free-standing (100) slab of antipolar orthorhombic (Pbca) ZrO2 with 6 cation layers, H2O adsorbed on both surfaces at 2 per 27 Å² each, indexed to lattice parameters 10.1, 5.3 and 5.1 Å by PBEsol on r2SCAN+rVV10 geometries (remark: not checked against measurements) => E_form from bulk monoclinic P21/c and free molecular H2O at 0 K 0.1 meV per cation, polymorph energy of the bulk from which the slab was cut, measured from the monoclinic (P21/c) bulk 41.0 meV per cation
slab model of the monoclinic HfO2 (001) surface (P21/c, free-standing, 6 cation layers), with 3 adsorbed H2O per face in a 26 Å² surface unit cell by r2SCAN+rVV10 (remark: not checked against measurements) => E_form from bulk monoclinic P21/c and free molecular H2O at 0 K -137.2 meV per cation